Simulation summary

| Formula | Symmetry | Functional | Remark | Result |
|---|---|---|---|---|
| monoclinic MgMnO6Y2 | P21/c, No. 14 | r2SCAN+U | - | VB effective density of states at 300 K 4.4e+20 cm^-3; separation of the two highest valence bands in the VBM spin channel 0.00 eV; ΔE to VB top of opposite spin 0.02 eV |
| trigonal Cl9GeMn2Rb3 | P-3m1, No. 164 | r2SCAN+U+rVV10 | - | shortest Mn–Cl bond length 2.51 Å; shortest Ge–Cl bond length 2.61 Å; shortest Rb–Cl bond length 3.59 Å |
| Sr2Ag(PO4)2 | C2/m | r2SCAN | - | magnetic transition temperature (MFA) 175 K; Curie–Weiss θ -182 K; bandwidth of spin-wave excitations 92 meV; maximum magnon velocity 73 km s⁻¹ |
| tetragonal LaMnO4Sr | I4mm, No. 107 | r2SCAN+U | - | formation energy per atom -3.03 eV/atom |
| rhombohedral Ba6PtRh | R-3, No. 148 | r2SCAN | - | bulk modulus 14 GPa |
| triclinic CdC2O4·3H2O | P-1, No. 2 | r2SCAN+rVV10 | - | calculated Eg 4.05 eV |
| ScCo2Sn | Fm-3m | r2SCAN | - | wavelength at the reflectance minimum 720 nm; reflectance R(λ_dip) 42 % |
| Ca3Ag11 | Immm | r2SCAN | - | Ag 4d orbital occupancy per atom 9.9; normalized first moment of the occupied Ag 4d projected density of states about EF -4.85 eV |
| Ba2Pt4Sn3Bi | P-4m2 | r2SCAN | - | calculated band gap in the presence of spin-orbit coupling 0.00 eV |
| tetragonal AgInSn2Sr | I-4m2, No. 119 | r2SCAN | - | mean Bader atomic volume of strontium 22.3 Å³; mean Bader atomic volume of silver 25.6 Å³; mean Bader atomic volume of indium 26.9 Å³; mean Bader atomic volume of tin 32.8 Å³ |
| orthorhombic ordered BaTe0.75S0.25 | Pmmm, No. 47 | r2SCAN+rVV10 | - | Ba 5p orbital occupancy per atom 6.0; centre of gravity of the occupied Ba 5p states with respect to the top of the valence band -12.51 eV; Te 5s orbital occupancy per atom 1.9; centre of gravity of the occupied Te 5s states with respect to the top of the valence band -9.33 eV; Te 5p orbital occupancy per atom 5.4; centre of gravity of the occupied Te 5p states with respect to the top of the valence band -1.03 eV |
| La2YRh4As3 | P-4m2 | r2SCAN | - | absorption cross section per unit volume of a small sphere in water from 400 to 700 nm 11 μm²/μm³; absorption cross section per unit volume of a small sphere in water from 700 to 1350 nm 4.5 μm²/μm³ |
| monoclinic Ga2Mg3Sr | C2/m, No. 12 | r2SCAN | - | wavelength at the reflectance minimum 740 nm; reflectance R(λ_dip) 58 % |
| monoclinic Na2Cu3(SeO3)4·4H2O | P21/c, No. 14 | r2SCAN | - | effective mass of electrons along the crystallographic a axis 28 m0 |
| orthorhombic Cu2GeMg | Cmcm, No. 63 | r2SCAN | - | worst-axis ρ0λ 13.2 ×10⁻¹⁶ Ω m² |
| orthorhombic Ru3Si5Y2 | Ibam, No. 72 | r2SCAN | - | interband contribution to ε2 at 0.5 eV 33; interband contribution to ε2 at 0.75 eV 32; interband contribution to ε2 at 1 eV 25; interband contribution to ε2 at 1.25 eV 19; interband contribution to ε2 at 1.5 eV 18; interband contribution to ε2 at 2 eV 15 |
| triclinic F8O5Y6 | P1, No. 1 | r2SCAN | - | mean Bader effective charge QB of Y 2.31 e; mean Bader effective charge QB of O -1.43 e; mean Bader effective charge QB of F -0.84 e |
| monoclinic CoCrSe4 | C2/m, No. 12 | r2SCAN+rVV10 | - | total magnetic moment per atom 0.41 μ_B/atom |
| tetragonal Ca8La | I4/mmm, No. 139 | r2SCAN | metallic, and in good metals electrons carry most of the heat | K/μ 1.96; longitudinal sound velocity 3.98 km s⁻¹; transverse speed of sound 2.19 km s⁻¹; average elastic wave velocity vm 2.44 km s⁻¹; T_Debye 208 K; theoretical minimum κL 0.38 W/(m K) |
| alpha-Zr | P63/mmc, No. 194 | r2SCAN | - | unscreened plasma frequency 4.02 eV; r.m.s. Fermi speed 4.43 ×10⁵ m/s; electrical resistivity times electron MFP 14.6 ×10⁻¹⁶ Ω m²; smallest intraband plasma frequency 3.95 eV; max. plasma freq. 4.15 eV; resistivity–mean free path product along the best axis 12.3 ×10⁻¹⁶ Ω m² |
| hexagonal AgSiZr | P-6m2, No. 187 | r2SCAN | - | interband contribution to ε2 at 0.5 eV 22; interband contribution to ε2 at 0.75 eV 25; interband contribution to ε2 at 1 eV 32; interband contribution to ε2 at 1.25 eV 42; interband contribution to ε2 at 1.5 eV 31; interband contribution to ε2 at 2 eV 19 |
| tetragonal CoNa2O7P2 | - | r2SCAN+U shifted to the HSE06 gap | - | n∞ 1.57; electronic part of the relative permittivity (εel) 2.46; refractive index at 589 nm 1.58; birefringence in the long-wavelength limit 0.007; Δn(589 nm) 0.009; νd 63 |
| AgZn2WO6 | P1 | r2SCAN | - | elastic shear modulus 41.3 GPa; Young modulus 108 GPa; lateral contraction ratio ν 0.31; ρ 7.04 g cm⁻³; bulk modulus under hydrostatic loading 69.7 GPa; universal anisotropy index (5G_V/GR + KV/KR − 6) 2.5 |
| monoclinic RhS4V2 | C2/m, No. 12 | r2SCAN | - | second-order elastic constant C46 6.4 GPa |